CsNbV$_{2}$O$_{8}$ (P2$_{1}$/m, No. 11); r2SCAN meta-GGA; electron effective mass for density of states calculations 8.9 m₀; effective conduction band density of states (300 K) 6.6e+20 cm⁻³; spacing of the two lowest CBs 0.00 eV; hole effective mass 13 m₀; m*$_{DOS}$,h 13 m₀; N$_{v}$ at room temperature 1.2e+21 cm⁻³